Computed values

Q: What does GGA-PBEsol give for Sr3Si2P4 (space group C2/c) (remark: without LO-TO splitting)?
A: The top optical phonon is 492 cm-1.

Task: estimate the MACE-MPA-0 (machine-learned potential) result for K6TaNbS16 (space group C2, #5) (remark: without LO-TO splitting).
Answer: top optical phonon 492 cm-1

Task: estimate the Stillinger-Weber (force field) result for CdHgZn2Te4 (space group R3m, #160) (remark: without LO-TO splitting).
Answer: top optical phonon 268 cm-1

Q: What does PBEsol+U give for Sr2TiGeO6 (space group Fm-3m) (remark: without LO-TO splitting)?
A: The top optical phonon is 816 cm-1.

Task: estimate the PET-MAD-S 1.6 (machine-learned potential) result for In2GaAlSb4 (space group R3m, #160) (remark: without LO-TO splitting).
Answer: top optical phonon 310 cm-1

Q: What does EAM (force field) give for FeAu4 (space group R-3m, #166) (remark: without LO-TO splitting)?
A: The top optical phonon is 203 cm-1.

Q: What does r²SCAN give for Mg3SSe2 (space group I-4m2, #119) (remark: without LO-TO splitting)?
A: The top optical phonon is 359 cm-1.

Task: estimate the SevenNet-l3i5 (machine-learned potential) result for ScTaS2 (space group P-3m1) (remark: without LO-TO splitting).
Answer: top optical phonon 314 cm-1